Simulation summary

compound & symmetry & system & theory & remark & surface energy σ [J/m²] & experiment \\
\hline
Pb$_2$MgIrO$_6$ & C2/m & (11$\bar{1}$) slab & r²SCAN & - & 0.91 & - \\
Zr$_3$GeO$_8$ & I$\bar{4}$2m & (112) slab & r²SCAN & - & 1.53 & - \\
K$_5$Hg$_3$Sn$_2$Bi & Cmc2$_1$ & (112) slab & r2SCAN+rVV10 & perhaps lowered by a distortion & 0.32 & - \\
praseodymium trihydride & C2/m & (100) slab & r²SCAN & - & 0.86 & - \\
PbPdSe & P2$_1$3 & (100) slab & r²SCAN & - & 0.57 & - \\
ScTi$_4$Mn$_2$ & R$\bar{3}$m & (01$\bar{1}$5) slab & r²SCAN & - & 1.63 & - \\
BaLa$_2$Se$_4$ & I$\bar{4}$2d & (100) slab & r²SCAN & - & 0.60 & - \\
NiIr & R-3m & (02-21) surface & r²SCAN & - & 2.60 & - \\
MnFe & Pmmn & (012) slab & r²SCAN & - & 2.28 & - \\
bismuth phosphate & C2/c & (12$\bar{1}$) slab & r²SCAN & - & 0.65 & - \\
Mo$_2$MnB$_2$ & P4/mbm & (310) slab & r2SCAN+rVV10 & - & 3.55 & - \\
zinc-blende GaAs & F-43m & (331) surface & r²SCAN & may be polar & 0.98 & GaAs (F-43m): surface energy = 0.87 J/m² ((110) face, fracture energy, fracture experiments) \\
In$_2$GeTe & I$\bar{4}$2d & (001) slab & r2SCAN+rVV10 & - & 0.70 & - \\
ludwigite (Mg$_2$FeO$_2$(BO$_3$)) & - & (101) slab & r2SCAN+U & - & 1.38 & - \\
Th$_2$HfO$_6$ & P2/c & (111) slab & r²SCAN & - & 1.18 & - \\
ThCr$_2$Si$_2$C & P4/mmm & (101) slab & r²SCAN & - & 1.83 & - \\
ordered W$_{0.8}$Mo$_{0.2}$ & I4/m & (210) slab & r²SCAN & - & 3.63 & - \\
Fe$_2$Ru$_2$CuGa$_7$ & C2 & (11$\bar{1}$) slab & r²SCAN & - & 1.31 & - \\
titanium dioxide & C2/c & (20$\bar{1}$) slab & r²SCAN & - & 0.83 & TiO2 (rutile, P42/mnm): mean surface energy = 2.2 J/m² (anhydrous surface) \\
Fe3Rh4 & C2/m & (11-2) surface & r²SCAN & - & 2.19 & - \\
olivine-type Mg$_2$GeS$_4$ & - & (100) slab & r²SCAN & - & 0.47 & - \\
Fe7Co3Al10 & P2/m & (10-1) surface & r²SCAN & - & 2.25 & - \\
NaSrP & P$\bar{6}$2m & (10$\bar{1}$1) slab & r²SCAN & - & 0.70 & - \\
Fe$_3$Al$_2$B$_2$ & Cmmm & (010) slab & r²SCAN & - & 1.87 & - \\